Calculated properties

[rev-vdW-DF2 with HSE06 band edges] baddeleyite-type hafnium dioxide, As_O, 4e Wyckoff site, 3 Hf + 1 O neighbours, mean distance 2.19 Å, chemical potentials set to the elemental phases (remark: not checked against measurements): E_form (EF at midgap) = 8.37 eV, energetically most favorable charge state, Fermi level halfway between VBM and CBM = 1 e
[hybrid DFT (HSE06)] ordered In0.125Al0.875N (space group Cm), Co_In, ordered alloy, chemical potentials referenced to the elemental phases (remark: a hybrid suits this metal reservoir poorly; not checked against measurements): E_form (EF at midgap) = -0.05 eV, energetically most favorable charge state, Fermi level halfway between VBM and CBM = -1 e, charge-state +1 formation energy (EF at the VB maximum) = -0.37 eV, charge-state 0 formation energy (EF at the VB maximum) = 0.14 eV, charge-state -1 formation energy (EF at the VB maximum) = 2.23 eV